We ran PBEsol+SOC on a (001)-oriented film of ZrTiSn (~8 Å thick, indexed on the ordered crystal's axes, outermost Sn replaced by Ga) and found that its magnetic moment is 0.34 μ_B/atom.
When BaGaAlSeS3 (Aem2) is calculated with r²SCAN, the directionally averaged hole effective mass (harmonic mean) is 0.748 m_0, the polycrystalline shear modulus in the Voigt-Reuss-Hill approximation is 19.01 GPa, the VRH-averaged elastic modulus E is 47.94 GPa, the mixing enthalpy with respect to P4/nbm BaGaAlS$_4$ and P4/nbm BaGaAlSe$_4$ is 4.853 meV/atom, the ν$_{VRH}$ is 0.261 and the polycrystalline longitudinal sound velocity is 4.026 km/s.
We ran MS-B86bl on a (100)-oriented surface of tetragonal Mg$_4$PdAl (I422, No. 97) (13.4 Å thin film) and found that its E$_{surf}$ is 0.92 J/m2.
When Sn substituting for Se in CdSe (Fm-3m) (1 in 16) is calculated with PET-OMat-S (machine-learned potential), the substitution energy is 2.32 eV.
When Ni7In3 (C2/m) is calculated with r2SCAN+rVV10, the E$_f$ is -0.05 eV per atom.
When wurtzite-stannite Cu$_2$CdSiS$_4$ is calculated with SevenNet-l3i5+D3(BJ) (machine-learned potential), the E$_f$ is -0.59 eV per atom.
When a (11$\bar{2}$0)-oriented surface of rhombohedral Sc$_4$Ru$_2$ZnGa (R$\bar{3}$m, No. 166) (11.4 Å thin film) is calculated with r2SCAN+rVV10, the computed band gap is 0.00 eV.
When a (100)-oriented surface of tetragonal ordered InAs$_{0.5}$Sb$_{0.5}$ (P4/nmm, No. 129) (11.3 Å thin film) is calculated with r²SCAN (remark: doubtful: it includes the strain energy of another functional's geometry), the E$_{surf}$ is 0.37 J/m2.
We ran r2SCAN+D4 on the (100) surface of Bi2O2Se (C2/c) (12.4 Å film) and found that its conduction band minimum below the vacuum level is 2.80 eV.
We ran N12 on a W$_{\mathrm{Cd}}$ center in stannite Cu$_2$CdSnTe$_4$ (on 1 of 4 sublattice sites) (remark: doubtful: it includes the strain energy of another functional's geometry) and found that its substitution energy is 3.38 eV.
We ran HSE12s on a (10$\bar{1}$1)-oriented surface of rhombohedral Au$_3$SnBi$_3$ (R$\bar{3}$, No. 148) (13.6 Å thin film) and found that its computed band gap is 0.00 eV.
We ran SG4 on an Ag$_{\mathrm{Pd}}$ center in tetragonal BaPdRhGe$_2$ (I$\bar{4}$m2, No. 119) (on 1 of 5 sublattice sites) (remark: doubtful: it includes the strain energy of another functional's geometry) and found that its substitution energy is 1.35 eV.
We ran LDA on trigonal Co$_2$GaGe$_2$ (P$\bar{3}$m1, No. 164) and found that its E$_f$ is -0.23 eV per atom.
When monoclinic Hf$_2$ZrSnS$_8$ (Pm, No. 6) is calculated with rev-vdW-DF2, the electron band mass is 0.42 m_0.
We ran HSE12 on tetragonal ordered LaRuSn$_{0.25}$Ge$_{0.25}$Si$_{0.5}$ (I4mm, No. 107) and found that its mean density of states in a window of roughly ±0.4 eV centred on E$_F$ is 0.540 states/eV per atom.
We ran HSE06 on double perovskite La2ZnIrO6 and found that its average volume per atom is 12.6 Å³/atom.
We ran PBEsol on a (100)-oriented surface of orthorhombic V$_5$Si (Cmmm, No. 65) (6.1 Å thin film) and found that its mean density of states in a window of roughly ±0.2 eV centred on E$_F$ is 1.224 states/eV per atom.
We ran DD-RSH-CAM on a He$_{\mathrm{i}}^{0}$ center in orthorhombic Cs$_2$PtP$_2$ (Cmcm, No. 63) (30-atom simulation cell) and found that its computed widest band gap in the vicinity of the Fermi level is 2.165 eV and its computed highest occupied to lowest unoccupied eigenvalue gap is 2.165 eV.
When a (11$\bar{2}$0)-oriented surface of rhombohedral Pb$_2$CGe (R3m, No. 160) (4.0 Å thin film) is calculated with PBEsol, the conduction band minimum below the vacuum level is 4.00 eV.
When tetragonal Co$_2$NiAg (P4mm, No. 99) is calculated with EAM (force field) (remark: without LO-TO splitting), the highest optical phonon frequency at Γ is 278 cm-1.
We ran PET-MAD-S 1.6 (machine-learned potential) on a (001)-oriented surface of monoclinic AuAsTe (P2$_1$/c, No. 14) (12.9 Å thin film) and found that its E$_{surf}$ is 0.40 J/m2.
We ran r²SCAN on BaPd4B (Pnma) and found that its mean density of states in a window of roughly ±0.4 eV centred on E$_F$ is 0.278 states/eV per atom.
We ran rev-vdW-DF2 on a Sb$_{\mathrm{Se}}$ center (next to 3 Mo) in trigonal ordered W$_{0.5}$Mo$_{0.5}$SSe (P3m1, No. 156) (on 1 of 8 sublattice sites) (remark: doubtful: the moment doesn't fit the electron count, so bands are partly filled on this k-mesh) and found that its total spin magnetic moment of the cell is 0.764 μB and its maximum atom-resolved spin moment is 0.092 μB.
When a (11$\bar{2}$0)-oriented surface of trigonal ordered In$_{0.25}$Al$_{0.75}$P$_{0.5}$Sb$_{0.5}$ (P3m1, No. 156) (4.2 Å thin film) is calculated with r²SCAN, the conduction band minimum below the vacuum level is 3.64 eV.